Calculated properties

CaYCu2 in P4/mmm; r2SCAN; R(450 nm): 33 %; R(550 nm): 43 %; R(633 nm): 51 %; R(650 nm): 55 %